Simulation summary

Compound & System & Functional & Remark & Result \\
\hline
SiH2Cl adsorbed on Si-terminated tetragonal MoSi2(112) precovered with 3.6 (Cp) per nm² & slab cell with a surface area of 1.65 nm² & rev-vdW-DF2 & the search may have missed a lower arrangement of the layer & shortest bond between an Si atom of the adsorbate and an Si atom of the surface 2.38 angstrom; r_max(Si–H), adsorbate-internal bonds 1.49 angstrom; Si-Cl bond length of the adsorbed species 2.10 angstrom \\
SiHI2/WSi2(112) adsorption system (tetragonal phase, Si-terminated, 14.5 Si/nm² preadsorbed) & slab cell with a surface area of 1.24 nm² & rev-vdW-DF2 & an adsorbed state may be short-lived; the search may have missed a lower arrangement of the layer & shortest bond between an Si atom of the adsorbate and an Si atom of the surface 2.34 angstrom; r_max(I–Si), adsorbate-internal bonds 2.50 angstrom; Si-H bond length of the adsorbed species 1.49 angstrom \\
SiHCl2 adsorbed on Si-terminated NiSi2(111) precovered with 8.7 Cl per nm² & 1.15 nm² cell & rev-vdW-DF2 & the surface itself rearranges; an adsorbed state may be short-lived & shortest bond between an Si atom of the adsorbate and an Si atom of the surface 2.48 angstrom; r_max(Cl–Si), adsorbate-internal bonds 2.07 angstrom; Si-H bond length of the adsorbed species 1.48 angstrom \\
SiHCl2 adsorbed on Si-terminated PtSi(011) (axes b < a < c) precovered with 3.8 CH2CHCH2 per nm² & 1.58 nm² cell & rev-vdW-DF2 & - & shortest bond between an Si atom of the adsorbate and an Si atom of the surface 2.35 angstrom; r_max(Cl–Si), adsorbate-internal bonds 2.09 angstrom; Si-H bond length of the adsorbed species 1.49 angstrom \\
SiH2Cl* on Ni/Si-terminated NiSi(111) bearing 1.3 pre-adsorbed N,N′-diisopropylacetamidinate (iPr-amd) ligands per nm² & 1.54 nm² cell, iPr-amd: N,N'-diisopropylacetamidinate & rev-vdW-DF2 & - & shortest bond between an Si atom of the adsorbate and an Si atom of the surface 2.35 angstrom; Si-H bond length of the adsorbed species 1.50 angstrom; Si-Cl bond length of the adsorbed species 2.11 angstrom \\
SiH2I adsorbed on Si-terminated TaSi2(10-12) precovered with 7.9 CH3 per nm² & 1.53 nm² cell & rev-vdW-DF2 & the surface itself rearranges; the layer rearranges into a higher form than its reference, and a lower one may exist; an adsorbed state may be short-lived; the layer has a lower arrangement that the search missed & shortest bond between an Si atom of the adsorbate and an Si atom of the surface 2.41 angstrom; shortest Si-Ta distance (adsorbate Si, surface Ta) 2.58 angstrom; shortest H-Ta distance (adsorbate H, surface Ta) 1.85 angstrom; r_max(Si–H), adsorbate-internal bonds 1.85 angstrom; Si-I bond length of the adsorbed species 2.55 angstrom \\
atomic Si adsorbed on Si-terminated Mo3Si(110) precovered with 8.9 Si per nm² & slab cell with a surface area of 1.35 nm² & rev-vdW-DF2 & - & shortest bond between an Si atom of the adsorbate and an Si atom of the surface 2.34 angstrom; shortest Si-Mo distance (adsorbate Si, surface Mo) 3.12 angstrom \\
cyclo[CH(SiH)CHCHCHCH]* on Si/Ti-terminated Ti5Si3(0001) & - & rev-vdW-DF2 & the program warned about an electronic state; some starts fell apart, so it may be short-lived & shortest bond between an Si atom of the adsorbate and an Si atom of the surface 2.35 angstrom; shortest Si-Ti distance (adsorbate Si, surface Ti) 2.53 angstrom; shortest H-Ti distance (adsorbate H, surface Ti) 1.97 angstrom; shortest C-Ti distance (adsorbate C, surface Ti) 2.13 angstrom; Si-H bond length of the adsorbed species 1.63 angstrom; Si-C bond length of the adsorbed species 1.98 angstrom \\